tetragonal Mn4Ge (I4/m, no. 87), double counting: fixed, kelvin: 600
functional: r2SCAN+DMFT at 600 K with a fixed double counting
DMFT magnetic-ion character of the band-edge states (lesser of the two edge values, 0 if there is no gap or a broad band defines it): 0.00 %

orthorhombic Mn3B2N (Cmmm, no. 65)
functional: r2SCAN meta-GGA
magnetic moment per atom: 0.00 μ_B/atom

orthorhombic dinickel boride (Cmce, no. 64)
functional: r2SCAN meta-GGA
magnetic moment per atom: 0.00 μ_B/atom

monoclinic Ga2MoO6 (C2, no. 5)
functional: r2SCAN meta-GGA
computed electronic band gap: 2.16 eV

orthorhombic Sr3C3I2 (Cmcm, no. 63)
functional: HSE06 hybrid DFT
computed smallest direct band-gap energy E_g,dir: 1.64 eV

tetragonal La4Sn2O (I4/mmm, no. 139)
functional: r2SCAN meta-GGA
formation energy from the elements: -1.49 eV per atom

trigonal VSi2B2O8 (P-3, no. 147), double counting: following, bands: r2scan, kelvin: 600
functional: r2SCAN+DMFT at 600 K, paramagnetic
max. long-lived local moment m_z (DMFT, PM phase): 3.00 μB
highest DMFT-calculated instantaneous local moment along the quantization axis: 3.03 μB

monoclinic Ni2Sb2Te5 (Cm, no. 8)
functional: r2SCAN+rVV10
atomic volume: 25.4 Å³ per atom

triclinic Ca3RuCu2 (P-1, no. 2)
functional: r2SCAN meta-GGA
remark: the magnetic order is undecided
max. atomic moment: 0.62 μB
μ_0M_s: 0.06 T
spin polarization ratio at the Fermi energy (absolute value): 5 %
energy of the lowest non-ferromagnetic order relative to the ferromagnetic state: 2 meV per magnetic atom

rhombohedral CuZr2N3 (R-3m, no. 166)
functional: a learned potential, at 300 K with vibrations, on a structure that the potential relaxed and DFT didn't
V(300 K) from an ML potential including phonons: 13.21 Å³ per atom

monoclinic ScCrTaO7 (P21, no. 4)
functional: r2SCAN+rVV10
atomic volume: 13.1 Å³ per atom

PtGaTaTe5 (P-3m1)
functional: r2SCAN+rVV10
formation energy from the elements: -0.38 eV per atom